Simulation summary

compound & space group & system & theory & remark & result \\
\hline
wurtzite AlN & P63mc & C on N's site next to a vacancy of N, charge +1, spin 1/2, about Cs symmetry, nucleus: Al with 4 N at 1.87 to 1.91 Å, 2.98 Å from the atom with the most spin, mean of 2 alike & PBEsol on HSE06 geometries & - & site spin magnetisation (Voronoi-cell integration) 0.003 electrons \\
elemental silicon (Si) & - & substitutional gold, charge 0, spin 1/2, about C1 symmetry, nucleus: Si with 3 Si at 2.33 to 2.36 Å and 1 Au at 2.44 Å, with the most spin & DD-PBE0 on HSE06 geometries & not the lowest state that a search found; the ground state is unsure & site spin magnetisation (Voronoi-cell integration) 0.188 electrons \\
zinc-blende SiGe & - & pair made of phosphorus replacing silicon and a missing silicon atom, an ordered alloy, charge 0, spin 1/2, about C1 symmetry, nucleus: Ge with 1 P at 2.44 Å and 2 Si at 2.48 to 2.49 Å, 3.48 Å from the atom with the most spin & r2SCAN on HSE06 geometries & the ground state is unsure & site spin magnetisation (Voronoi-cell integration) 0.031 electrons \\
sinoite (disilicon dinitride oxide) & - & interstitial hydrogen atom, charge 0, spin 1/2, about Cs symmetry, nucleus: Si with 1 O at 1.62 Å and 3 N at 1.72 to 1.73 Å, 3.32 Å from the atom with the most spin, mean of 2 alike & DD-PBE0 on HSE06 geometries & this charge is never the stable one & site spin magnetisation (Voronoi-cell integration) 0.000 electrons \\
alpha-quartz silicon dioxide & P3$_{2}$21 & pair made of fluorine replacing oxygen and an interstitial fluorine atom, charge -1, spin 1/2, about C1 symmetry, nucleus: Si with 3 O at 1.63 to 1.65 Å, with the most spin & HSE06 & this charge is never the stable one & site spin magnetisation (Voronoi-cell integration) 0.568 electrons; atomic s spin population ρ$_{s}$ (PAW sphere) 0.134 electrons; p-orbital spin population in the atom's PAW sphere 0.152 electrons; d-projected spin magnetization within the atom's PAW sphere 0.017 electrons \\
m-hafnium dioxide & - & interstitial molybdenum atom, charge -1, spin 1/2, about C1 symmetry, nucleus: Hf with 7 O at 2.12 to 2.27 Å and 1 Mo at 2.53 Å, 2.53 Å from the atom with the most spin & HSE06 & - & site spin magnetisation (Voronoi-cell integration) -0.016 electrons; d-projected spin magnetization within the atom's PAW sphere -0.019 electrons \\
beta-Si3N4 & P63/m & Pt on Si's site, charge -1, spin 1/2, about C1 symmetry, nucleus: Si with 4 N at 1.65 to 1.75 Å, 3.09 Å from the atom with the most spin & DD-PBE0 on HSE06 geometries & - & site spin magnetisation (Voronoi-cell integration) 0.002 electrons \\
monoclinic zirconium oxide & P2$_{1}$/c & chlorine replacing oxygen, charge 0, spin 1/2, on the O site with 3 Zr at a mean 2.09 Å, about C1 symmetry, nucleus: Zr with 6 O at 2.10 to 2.27 Å and 1 Cl at 2.44 Å, with the most spin & HSE06 & - & site spin magnetisation (Voronoi-cell integration) 0.392 electrons; atomic s spin population ρ$_{s}$ (PAW sphere) 0.029 electrons; d-projected spin magnetization within the atom's PAW sphere 0.291 electrons \\
alpha-Al2O3 & R-3c & C on Al's site next to a vacancy of O, charge 0, spin 1/2, about C1 symmetry, nucleus: C with 2 O at 1.47 Å and 1 Al at 2.23 Å, part of the defect and with the most spin & r2SCAN on HSE06 geometries & this charge is never the stable one & site spin magnetisation (Voronoi-cell integration) 0.756 electrons \\
rutile titania & P4$_{2}$/mnm & fluorine replacing oxygen, charge 0, spin 1/2, about Cs symmetry, nucleus: Ti with 6 O at 1.91 to 2.03 Å, 3.54 Å from the atom with the most spin & r2SCAN on HSE06 geometries & - & site spin magnetisation (Voronoi-cell integration) 0.028 electrons \\
3C-SiC & F-43m & O on C's site next to a vacancy of Si, 3C polytype, charge +1, spin 3/2, about C3v symmetry, nucleus: Si with 4 C at 1.88 to 1.89 Å, 4.61 Å from the atom with the most spin, mean of 6 alike & r2SCAN on HSE06 geometries & a state with opposed spins is lower; not HSE06's ground state & site spin magnetisation (Voronoi-cell integration) 0.007 electrons \\
c-indium sesquioxide & - & magnesium replacing indium, charge 0, spin 1/2, on the In site with 6 O at a mean 2.19 Å, about C2 symmetry, nucleus: Mg with 6 O at 2.09 to 2.17 Å, part of the defect, 2.09 Å from the atom with the most spin & DD-PBE0 on HSE06 geometries & a lower, rearranged state exists & site spin magnetisation (Voronoi-cell integration) -0.008 electrons \\
HfZrO4 & Pc & La on Hf's site, polar orthorhombic phase, Hf and Zr in alternate (001) planes, charge +2, spin 3/2, about C1 symmetry, nucleus: La with 8 O at 2.29 to 2.95 Å, part of the defect, 4.66 Å from the atom with the most spin & DD-PBE0 on HSE06 geometries & a lower, rearranged state exists; the defect's images may have set the spin's place & site spin magnetisation (Voronoi-cell integration) 0.043 electrons \\